{"formula": "ordered Cs0.5Rb2.5AuC4N4", "sg": "P1, #1", "xc": "HSE", "remark": "doubtful: the cell and its end members may not have kept one structure", "energy of mixing from Cs3AuC4N4 and Rb3AuC4N4 in the R3c structure [meV/atom]": 1.156}